Calculated properties

[HSE06] InGaZnO4 (P2/m), Mg on Zn's site next to a vacancy of Zn, Ga and Zn ordered in rows, charge -1, spin 1/2, about C1 symmetry, nucleus: O with 2 Ga at 1.87 to 2.15 Å and 2 Zn at 2.00 to 2.03 Å, 2.53 Å from the atom with the most spin (remark: this charge is never the stable one): isotropic hyperfine parameter a for ¹⁷O = -11.0 MHz, ¹⁷O anisotropic hfi parameter (A∥ − a)/2 = -13.1 MHz, ¹⁷O quadrupole coupling constant = -2.82 MHz, quadrupolar asymmetry parameter η_Q = 0.20, spin-up minus spin-down electron count in the atom's Voronoi cell = 0.072 electrons, s-orbital spin population in the atom's PAW sphere = 0.002 electrons
[DD-PBE0 on HSE06 geometries] alpha-quartz SiO2 (P3221, no. 154), aluminum–nitrogen complex (Al_Si–N_O), charge 0, spin 1, about C1 symmetry, nucleus: O with 2 Si at 1.59 to 1.63 Å, 2.72 Å from the atom with the most spin: isotropic hyperfine parameter a for ¹⁷O = -2.39 MHz, ¹⁷O anisotropic hfi parameter (A∥ − a)/2 = -0.91 MHz, ¹⁷O quadrupole coupling constant = -5.23 MHz, spin-up minus spin-down electron count in the atom's Voronoi cell = 0.010 electrons